[harmonic transition-state theory on r²SCAN+rVV10//rev-vdW-DF2] reaction Al(hfac)(CH3)2* → Al(CH3)2* + hfac* on Ru(0001), hfac: hexafluoroacetylacetonate (remark: the same calculation in rev-vdW-DF2 missed its lab check on barriers; only an estimate, as no saddle converged; further bonds break past the saddle): log10(k1/s⁻¹), forward step, T = 200 °C = 4.0, log10(k1/s⁻¹), forward step, T = 300 °C = 5.8, log10(k1/s⁻¹), forward step, T = 400 °C = 7.1, lg(k_rev/s⁻¹) at 300 °C, site-normalised, unit coverages = 11.0, base-10 logarithm of the reactive sticking coefficient at 300 °C = 0.0
[r2SCAN] amorphous phase of In-Ga-Zn-O with 2:2:1 cation stoichiometry, In atom (bonded to 6 O; to 5 O without the defect; 2.90 Å from the defect) at interstitial H (charge -1; as a hydroxyl; nearest metals Zn at 2.4 Å, Zn at 2.5 Å, In at 2.8 Å, In at 2.9 Å and In at 2.9 Å) (remark: such values missed their lab check, which had only other elements; a learned potential made the glass; metals trap two of the electrons, and in HSE06 such forms are almost never as stable as charge +1; includes a lasting rearrangement of the glass): ¹¹⁵In quadrupole coupling C_Q (eQV_zz/h) = -189 MHz, asymmetry parameter of the nuclear quadrupole interaction = 0.60
[CCSD(T)//ωB97X-D3(BJ)] formation of the Se(OH)2⁺/O⁻ ion pair in electron collisions with free SeO(OH)2 molecules (remark: not checked against measurements): thermochemical threshold at 0 K = 11.57 eV
[RPBE] nickel zinc germanide Ni2ZnGe (Fm-3m, no. 225) (remark: not checked against measurements): electron-phonon coupling constant λ = 0.954, transport EPC constant λtr = 1.23, logarithmic mean phonon energy, ω_log = 7.16 meV
[r²SCAN-D4//ωB97X-D3(BJ)] the product complex of the gas-phase protolysis RuCp2 + N2H4 → Ru(NH2NH)Cp + CpH, singlet (remark: not checked against measurements): H_rel (298 K, separated reactants as zero) = 93.0 kJ/mol
[ωB97M-V//PBE0-D3(BJ)] gaseous [Mo(OH)5]2 (remark: a ground state's spin is unsure): ΔE(BS singlet − triplet) = 0.1 kJ/mol
[r²SCAN+rVV10] wurtzite AlN with Zn on 16.7% of the cation sites and Si on 16.7% of the cation sites, (0001) film at -2% biaxial strain, one quasi-random Al32Zn8Si8N48 cell (remark: this method missed its lab check): ε∞,⊥ = 4.42, ion-clamped dielectric constant parallel to c = 4.68
[HSE06 + transition-state theory with a kT/h prefactor] a-Al2O3/a-In3GaZn2O8 interface with a nearby oxygen vacancy, 2.2 Å into the amorphous Al2O3 from interface 1, total charge +2, reaction: H in the O vacancy + H on a nearby anion → the vacancy + H2 (remark: one path at one site in one model; the reactants have a lower arrangement; not checked against measurements): base-10 logarithm of the zero-point-corrected forward rate in s⁻¹ at 125 °C = 2.4, base-10 logarithm of the zero-point-corrected forward rate in s⁻¹ at 400 °C = 6.9
[HISS + transition-state theory with a kT/h prefactor] regular O atom near the interface of amorphous Al2O3 on β-Ga2O3(-201), 2.6 Å into the amorphous Al2O3 from interface 2, total charge +1, reaction: O-H → H on another O, sought towards the channel's middle (remark: one path at one site in one model; not checked against measurements): base-10 logarithm of the zero-point-corrected forward rate in s⁻¹ at 125 °C = 10.8, base-10 logarithm of the zero-point-corrected forward rate in s⁻¹ at 400 °C = 11.9
[PBEsol ΔSCF on r²SCAN+rVV10 geometries] hydroxylated m-HfO2(-111) slab with 2.3 singly coordinated and 2.3 bridge-bonded OH groups per nm² of surface, surface O atom (bonded to 3 Hf, and to Hf of the adsorbate; 2.1 Å below the adsorbate-free surface's top heavy atom) beside the adsorbed product of the step O-H* + (O)2Hf(NMe2)2* → (O)3Hf(NMe2)* + HNMe2 (earlier: Hf(NMe2)4 binds at O-H and loses NMe2 as HNMe2, then the grafted group loses NMe2 as HNMe2 to another O-H), surface coverage 0.76 nm⁻² (remark: its lab check passed, but had no case like this; the product may have lower forms): oxygen 1s ionisation energy referred to the adsorbate-free surface's vacuum level after calibration against a single measured line = 534.90 eV, oxygen 1s core-electron binding energy shift (ΔCEBE) from the same level in the substrate = -0.45 eV
[PBEsol] carbon (C) (Fd-3m, no. 227), under uniaxial strain perpendicular to (111), in-plane lattice parameters fixed: Cauchy stress at 1.2% tensile strain = 14.0 GPa, Cauchy stress at 3% tensile strain = 33.0 GPa, Cauchy stress at 6% tensile strain = 58.9 GPa, Cauchy stress at 9% tensile strain = 77.4 GPa, Cauchy stress at 12% tensile strain = 87.7 GPa, Cauchy stress at 13.1% tensile strain = 88.4 GPa
[r²SCAN+rVV10] free-standing (100) slab of polar orthorhombic (Pca21) Hf0.5Zr0.5O2 with 6 cation layers, c-axis polarization, plane-by-plane Hf/Zr alternation, top and bottom each with 1 NH in place of O per 26 Å² cell (remark: not checked against measurements): mean cation–O bond length for 4-coordinate O on the positively polarized surface = 2.21 Å, average q_Bader of O bound to 4 cations (P+ face) = -1.35 e